{"formula": "tetragonal SnPb", "sg": "No. 123", "xc": "LAK", "remark": "doubtful", "enthalpy of mixing ΔH_mix with respect to pure Fm3̄m lead and Fm3̄m tin [meV/atom]": -5.367}